DFT results

crystal & symmetry & system & theory & conduction band minimum below the vacuum level [eV] \\
\hline
CaS2C2O6F6 & R-3 & sheet, 2 layers & r²SCAN+D4 & 0.98 \\
In$_{3}$Ga$_{3}$SSe$_{5}$ & - & nanosheet & hybrid DFT (HSE06) & 3.90 \\
BeZn$_{2}$SeTe$_{2}$ (11-20) & No. 156 & 10.2 Å film & DFT (r2SCAN) & 3.30 \\
Ca$_{2}$MgWN$_{4}$ (010) & No. 31 & 12.8 Å film & optB86b-vdW & 1.91 \\
RuSeTe & P21/c & (001) surface, 12.3 Å film & optB86b-vdW & 4.33 \\
pyrite-type SiN$_{2}$ (110) & - & 7.9 Å film & WC & 4.83 \\
SrAgBi (11-20) & No. 186 & 4.9 Å film & HISS & 3.08 \\
Y$_{2}$ScN$_{3}$ (11-20) & No. 164 & 6.7 Å film & DFT (PBEsol) & 1.98 \\